First-principles data

Compound  Space group  Method  Result
hexagonal Cs2NaFeF6  R-3m, rhombohedral  r²SCAN+U  mean phonon frequency (Cs) 67 cm-1; mean phonon frequency (Na) 209 cm-1; mean phonon frequency (Fe) 279 cm-1; mean phonon frequency (F) 252 cm-1
Sr2PtSnO6  P2_1/c, monoclinic  r2SCAN  mean phonon frequency (Sr) 142 cm-1; mean phonon frequency (Pt) 194 cm-1; mean phonon frequency (Sn) 215 cm-1; mean phonon frequency (O) 405 cm-1
Ag2Cu2TiS4  I-42m, tetragonal  r2SCAN  mean phonon frequency (Ag) 71 cm-1; mean phonon frequency (Cu) 127 cm-1; mean phonon frequency (Ti) 295 cm-1; mean phonon frequency (S) 260 cm-1
monoclinic vanadium dioxide  P2_1/c, monoclinic  r²SCAN+U  mean phonon frequency (V) 282 cm-1; mean phonon frequency (O) 434 cm-1
MnIn2SeS3  P1, triclinic  r²SCAN+rVV10  mean phonon frequency (Mn) 163 cm-1; mean phonon frequency (In) 124 cm-1; mean phonon frequency (Se) 146 cm-1; mean phonon frequency (S) 243 cm-1
CaRu2O6  Pnma, orthorhombic  r2SCAN  mean phonon frequency (Ca) 211 cm-1; mean phonon frequency (Ru) 249 cm-1; mean phonon frequency (O) 433 cm-1
Y2(CN2)3 (yttrium carbodiimide)  C2/m, monoclinic  r2SCAN  mean phonon frequency (Y) 176 cm-1; mean phonon frequency (C) 871 cm-1; mean phonon frequency (N) 587 cm-1
BaGaAlSe4  P4/nbm, tetragonal  r²SCAN+rVV10  mean phonon frequency (Ba) 80 cm-1; mean phonon frequency (Ga) 177 cm-1; mean phonon frequency (Al) 319 cm-1; mean phonon frequency (Se) 141 cm-1
Cu6ZrWS8  F-43m  r2SCAN  mean phonon frequency (Cu) 126 cm-1; mean phonon frequency (Zr) 228 cm-1; mean phonon frequency (W) 169 cm-1; mean phonon frequency (S) 266 cm-1
KBS2 (potassium metathioborate)  R-3c, rhombohedral  r2SCAN  mean phonon frequency (K) 103 cm-1; mean phonon frequency (B) 642 cm-1; mean phonon frequency (S) 244 cm-1
Co(VO)2(PO4)2  P21/c  r²SCAN+U  mean phonon frequency (Co) 208 cm-1; mean phonon frequency (V) 345 cm-1; mean phonon frequency (P) 644 cm-1; mean phonon frequency (O) 503 cm-1
Ba2Cu2CoO2S2  I4/mmm  r2SCAN  mean phonon frequency (Ba) 105 cm-1; mean phonon frequency (Cu) 89 cm-1; mean phonon frequency (Co) 199 cm-1; mean phonon frequency (O) 326 cm-1; mean phonon frequency (S) 218 cm-1
Ca8N4Se  F-43m, cubic  r2SCAN  mean phonon frequency (Ca) 197 cm-1; mean phonon frequency (N) 341 cm-1; mean phonon frequency (Se) 127 cm-1
ScMo2O7F  P2/c, monoclinic  r2SCAN  mean phonon frequency (Sc) 270 cm-1; mean phonon frequency (Mo) 290 cm-1; mean phonon frequency (O) 459 cm-1; mean phonon frequency (F) 258 cm-1
elpasolite K2LiAlF6  -  r2SCAN  mean phonon frequency (K) 155 cm-1; mean phonon frequency (Li) 287 cm-1; mean phonon frequency (Al) 459 cm-1; mean phonon frequency (F) 300 cm-1
dolomite-type CaCo(CO3)2  -  r²SCAN+U  mean phonon frequency (Ca) 212 cm-1; mean phonon frequency (Co) 200 cm-1; mean phonon frequency (C) 1012 cm-1; mean phonon frequency (O) 520 cm-1
Cu2CdSiS4  I-42m  r2SCAN  mean phonon frequency (Cu) 112 cm-1; mean phonon frequency (Cd) 96 cm-1; mean phonon frequency (Si) 379 cm-1; mean phonon frequency (S) 278 cm-1
stannite-type Cu2ZnSiTe4  -  r²SCAN+rVV10  mean phonon frequency (Cu) 135 cm-1; mean phonon frequency (Zn) 134 cm-1; mean phonon frequency (Si) 309 cm-1; mean phonon frequency (Te) 120 cm-1
NaSr3TaO6  R-3c  r2SCAN  mean phonon frequency (Na) 227 cm-1; mean phonon frequency (Sr) 143 cm-1; mean phonon frequency (Ta) 178 cm-1; mean phonon frequency (O) 383 cm-1
HfO2 (hafnia)  Pbca, orthorhombic  r2SCAN  mean phonon frequency (Hf) 168 cm-1; mean phonon frequency (O) 467 cm-1
BaReH9 (barium nonahydridorhenate)  P6_3/mmc, hexagonal  r2SCAN  mean phonon frequency (Ba) 79 cm-1; mean phonon frequency (Re) 127 cm-1; mean phonon frequency (H) 1162 cm-1
Ba3Co10O17  R-3m, rhombohedral  r²SCAN+U  mean phonon frequency (Ba) 101 cm-1; mean phonon frequency (Co) 290 cm-1; mean phonon frequency (O) 425 cm-1
C12H10Cl2HgN2O4  P-1, triclinic  r²SCAN+rVV10  mean phonon frequency (N) 715 cm-1; mean phonon frequency (H) 1669 cm-1; mean phonon frequency (Hg) 70 cm-1; mean phonon frequency (C) 880 cm-1; mean phonon frequency (O) 501 cm-1; mean phonon frequency (Cl) 145 cm-1
kyawthuite (bismuth antimonate)  -  r2SCAN  mean phonon frequency (Bi) 100 cm-1; mean phonon frequency (Sb) 231 cm-1; mean phonon frequency (O) 428 cm-1
Ag2ZnSnTe2S2  Fmm2, orthorhombic  r²SCAN+rVV10  mean phonon frequency (Ag) 75 cm-1; mean phonon frequency (Zn) 131 cm-1; mean phonon frequency (Sn) 131 cm-1; mean phonon frequency (Te) 109 cm-1; mean phonon frequency (S) 241 cm-1
anti-K2NiF4-type Ca4As2O  -  r2SCAN  mean phonon frequency (Ca) 179 cm-1; mean phonon frequency (As) 129 cm-1; mean phonon frequency (O) 346 cm-1
BaSrZnS3  Pnma, orthorhombic  r²SCAN+rVV10  mean phonon frequency (Ba) 91 cm-1; mean phonon frequency (Sr) 116 cm-1; mean phonon frequency (Zn) 149 cm-1; mean phonon frequency (S) 218 cm-1
AgCuSb2Se4  C2, monoclinic  r²SCAN+rVV10  mean phonon frequency (Ag) 73 cm-1; mean phonon frequency (Cu) 110 cm-1; mean phonon frequency (Sb) 99 cm-1; mean phonon frequency (Se) 128 cm-1
Ag(XeF2)2(PF6)  I4/mcm, tetragonal  r²SCAN+rVV10  mean phonon frequency (Ag) 91 cm-1; mean phonon frequency (P) 611 cm-1; mean phonon frequency (Xe) 112 cm-1; mean phonon frequency (F) 318 cm-1
ZnPtSbO6  P-31c  r2SCAN  mean phonon frequency 371 cm-1; Debye temperature of the mean phonon frequency 712 K; widest phonon gap 102 cm-1; zero point energy 69.0 meV/atom; isochoric specific heat at 298 K 0.351 J/(g K)
Cu2In2SeS3  C2, monoclinic  r2SCAN  mean phonon frequency 176 cm-1; Debye temperature of the mean phonon frequency 337 K; widest phonon gap 35 cm-1; zero point energy 32.7 meV/atom; isochoric specific heat at 298 K 0.348 J/(g K)
KYCu2O4  P4/mmm, tetragonal  r2SCAN  mean phonon frequency (K) 145 cm-1; mean phonon frequency (Y) 173 cm-1; mean phonon frequency (Cu) 223 cm-1; mean phonon frequency (O) 381 cm-1